formula & space group & system & method & shortest Pb–Sb bond length, q = +1 [Å] & off-center distance of the Pb dopant, charge state +1 [Å] \\
\hline
tetragonal GaAlSb2 & P-4m2 & lead substituting for gallium, an ordered alloy & HSE06 & 2.84 & 0.02 \\